DFT results

BiLaNa2S2Te2 [P2/m] was studied in PET-OMat-S (machine-learned potential) (remark: doubtful: the cell and its end members may not have kept one structure), where its mixing enthalpy with respect to P2/m Na2LaBiTe4 and P2/m Na2LaBiS4 equals 27.59 meV atom⁻¹.